| Crystal | Symmetry | Case | Method | Remark | Surface formation energy [J/m²] |
|---|---|---|---|---|---|
| Ga$_{3}$MnN$_{20}$O$_{56}$ | P1 | (110) face | r²SCAN+rVV10 | perhaps lowered by a distortion | 0.24 |